Computed values

Crystal, Case, Method, Remark, Result
bare W(110), "surface W atom (bonded to 10 W, and to C of the adsorbate; level with the adsorbate-free surface's top heavy atom; one of 3 alike) beside reacted CF2 (split into CF (on W) and F (on W)), coverage 0.88 per nm²", PBEsol ΔSCF on r2SCAN+rVV10 geometries, "its lab check passed, but had no case like this; other products may be lower", "core-level W 4f7/2 binding energy (from the Fermi level, calibrated to one measured line) 31.18 eV; core-level W 4f7/2 binding-energy shift (relative to the substrate's own line) -0.21 eV"
clean Ir(111), "W atom (in Cl3W; bonded to 3 Cl, and to 4 Ir of the surface) of the adsorbed product of the step WCl4* → WCl3* + Cl* (earlier: WCl5 dissociates at its bond to Cl), at a coverage of 0.98/nm²", r2SCAN ΔSCF on r2SCAN+rVV10 geometries, "its lab check passed, but had no case like this; its calibration, in a metal, may not carry over; the product may have lower forms; less sure for a transition metal in a compound", "core-level W 4f7/2 binding energy (from the Fermi level, calibrated to one measured line) 32.37 eV"